Simulation summary

cubic BiPtHf6 (space group No. 200), neutral Pt vacancy (V_Pt), 32-atom supercell, referenced to the pure elements / GGA-PBEsol / defect formation energy: 5.36 eV
γ-Si3N4 (space group Fd-3m), Rh substituting for Si (4-fold site), 16.7% Rh / LDA (remark: doubtful) / net μ_spin per cell: 0.059 μ_B / largest on-site spin moment: 0.045 μ_B
ZrSc2Mg2, (001)-oriented film, about 11 Å thick, orientation given in the ordered crystal's axes, with lithium in place of the outermost magnesium / MVS / workfunction: 2.80 eV
orthorhombic Al8Pt2Rh3Ir3 (space group No. 42) / r²SCAN / cell volume per atom: 13.6 Å3/atom
monoclinic ZrIn2F6 (space group No. 12) / LDA / orientationally averaged effective hole mass (harmonic average): 0.996 m0
ScIn2GaN4 (space group C2/m) / PET-MAD-S 1.6 (machine-learned potential) / cell volume per atom: 11.5 Å3/atom
Sr2Pt4AlGe3 (space group P-4m2) / HSE12s / N(E) within ~0.4 eV of E_F: 0.442 states/eV per atom
orthorhombic Al2SSe2 (space group No. 44) / r²SCAN / cell volume per atom: 24.4 Å3/atom
CoPt3 (space group Pm-3m), Rh substituting for Co, 1 in 8 / r²SCAN+rVV10 (remark: doubtful) / net μ_spin per cell: 20.09 μ_B
tetragonal Zn2AuMg3 (space group No. 123) / LDA (VWN) / N(E) within ~0.2 eV of E_F: 0.297 states/eV per atom
cubic CsBH4(001) surface (space group No. 216), 10.8 Å slab / LDA (remark: doubtful: it includes the strain energy of another functional's geometry) / surface energy γ: 0.13 J/m^2
orthorhombic Ti2Si3C5 (space group No. 44), N dopant on a C site (N_C) (next to 4 Si), on 1 of 25 sublattice sites / MACE-MPA-0 (machine-learned potential) / energy of substitution: -2.28 eV
hexagonal In2Ag3La (space group No. 194), neutral La-on-In antisite defect (La_In), 36-atom supercell, referenced to the pure elements / r²SCAN / defect formation energy: 0.72 eV
rutile VO2 (space group No. 136) / GGA-PBEsol / E_f: -2.46 eV per atom [experimental value: formation enthalpy = -713 kJ/mol (tetragonal)]
monoclinic HfAsO4F (space group No. 12), neutral F vacancy (V_F), periodic cell with 28 atoms / B3LYP / theoretical widest band gap in the vicinity of the Fermi level: 2.947 eV / theoretical energy gap between occupied and unoccupied states: 2.259 eV / net μ_spin per cell: 1 μ_B / largest on-site spin moment: 0.178 μ_B
monoclinic ZnCd7Se5Te3 (space group No. 6), P dopant on a Se site (P_Se) (site 2 of 5), on 1 of 10 sublattice sites / GGA-PBEsol / energy of substitution: 1.76 eV